Computed values

optB88-vdW//r2SCAN+rVV10 gives the reaction O-H* + MoCl5 → O-MoCl4* + HCl on (101)-oriented α-cristobalite SiO2 with single ≡Si–OH groups at a surface concentration of 4.9 nm⁻² (lateral cell area: 1.63 nm²) (remark: r2SCAN+rVV10 missed its lab check on barriers; a higher saddle may lie on the way) a transition-state level, with the zero of energy at the separated reactants of -1.03 eV.